{"formula": "orthorhombic Y4Sb3Te", "sg": "Pmmm", "xc": "PBEsol", "rigidity modulus [GPa]": 39, "E-modulus [GPa]": 98}
{"formula": "monoclinic TiTaMo", "sg": "C2/m", "xc": "r2SCAN+rVV10, for the best-conducting or the mean polarisation", "remark": "above a zero of ε1 at 2.36 eV that is too damped to count", "lowest plasmon energy for the most conductive or the average polarisation [eV]": 10.38}
{"formula": "monoclinic Mg2CdZn2Se5", "sg": "C2", "case": "temperature: 300", "xc": "Boltzmann equation in r2SCAN", "isotropic average of the lattice thermal conductivity tensor at 300 K (Boltzmann transport, r2SCAN meta-GGA) [W/m·K]": 6.89, "lowest principal lattice thermal conductivity at 300 K from the phonon Boltzmann equation with r2SCAN force constants [W/m·K]": 6.68, "max-to-min anisotropy ratio of the phonon thermal conductivity at 300 K from r²SCAN BTE calculations": 1.07, "mean relative phonon linewidth at 300 K (BTE, r2SCAN) [%]": 0.97, "fraction of the phonon thermal conductivity carried by interband tunneling at 300 K (r2SCAN BTE) [%]": 1.40}
{"formula": "monoclinic Sr2Ti3O8", "sg": "C2/m", "xc": "TASK", "calculated bandgap energy [eV]": 3.69}